Simulation summary

We ran r²SCAN+rVV10//rev-vdW-DF2 on C2H4* dissociation to CH2CH* + H* on CH3C/Ir(111) with 3.9 CH3C species/nm² (surface cell area 1.03 nm²) (remark: the same calculation in rev-vdW-DF2 missed its lab check on clean surfaces' barriers) and found that its E_TS − E_IS, with the adsorbed reactant as initial state is 0.40 eV, its reverse barrier referenced to the products adsorbed separately is 0.60 eV and its transition-state destabilisation relative to the clean surface, both energies referenced to the gas (positive = less stable) is 0.46 eV. When the reaction Ti(cyclo[CCHCHCHCH])Cl3* → TiCl3* + cyclo[CCHCHCHCH]* on Al-terminated γ-TiAl(110) is calculated with RPBE//rev-vdW-DF2 (remark: the top lies below the separated reactants or products), the E_TS − E_IS, with the adsorbed reactant as initial state is 0.49 eV. We ran optB88-vdW//rev-vdW-DF2 on the reaction MoOI2* → MoI2* + O* on Mo(111) (remark: the same calculation in rev-vdW-DF2 missed its lab check; a bond is so stretched that an adsorbate may be little more than its pieces) and found that its E_TS − E_IS, with the adsorbed reactant as initial state is 0.69 eV. When the elementary step SiH2F2* + * → SiH2F* + F* on TaSi2(10-12) with Si termination is calculated with rev-vdW-DF2 (remark: this method missed its lab check), the E_TS − E_IS, with the adsorbed reactant as initial state is 0.58 eV and the transition-state energy referenced to the vapour-phase reactant is -0.23 eV.